| compound | space group | method | frequency of the strongest IR mode [1/cm] | integrated intensity of the strongest infrared absorption band [km/mol] | total infrared intensity [km/mol] | highest polar LO phonon frequency [1/cm] |
|---|---|---|---|---|---|---|
| monoclinic Pb3Ga10GeO20 | C2/m | r2SCAN meta-GGA | 566 | 2167 | 22411 | 802 |